First-principles data

Within the study of a defect (r2SCAN, against HSE06's band edges), interstitial Cu in Y2W3O12 (space group R-3c) is found to have a mid-gap formation enthalpy ΔHf of the Cu interstitial (Δμ_Cu = 0 relative to the element) of 0.98 eV.